Computed values

r2SCAN+rVV10 predicts that a (101̄4)-oriented surface of SrCdS₂ (space group R3̄m) has an ionization energy of 5.01 eV.